Computed values

DFT (PBEsol) predicts that the monoclinic GaN5Sc4(1 1 0) surface (C2/m, #12) (film 11.9 angstroms in thickness) has a surface energy γ of 2.7 J/m^2.
DFT (PBE) predicts that a carbon dopant on a nitrogen site (C_N) (site 6 of 8) in monoclinic Ge3N8Si3 (Pm, #6) (1 out of 16) has a net magnetic moment of the simulation cell (spin only) of 1 μ_B and a maximum site-projected spin moment of 0.237 μ_B.
MACE-MPA-0 (machine-learned potential) predicts that hexagonal MoN2Zr (P-6m2, #187) (remark: doubtful: it relaxed to a cell whose proportions differ from the given one's by over 8%) has a volume of 11 A^3/atom.
PBE+rVV10L gives a 2D slab of trigonal zirconium ditelluride (ZrTe2) (P-3m1, #164) (1 monolayer) a N(E) within ~0.2 eV of EF of 0.342 states/eV per atom.
DFT-LDA gives monoclinic S2Se2SnV (Pm, #6) a net spin moment of 0.1 Bohr magnetons per atom.
DFT (PBEsol) gives the monoclinic Cu2NbTi(1 0 0) surface (P2/m, #10) (film 4.8 angstroms in thickness) a N(E) within ~0.2 eV of EF of 1.369 states/eV per atom.
DFT (PBE) gives the C54 titanium digermanide(1 0 0) surface (film 7.5 angstroms in thickness) (remark: doubtful: this method may have relaxed the cell to another structure than the given one) a work function Φ of 4.0 eV.
DFT (PBE) predicts that trigonal SiSn (P3m1, #156) has a calculated Eg of 0.0 eV.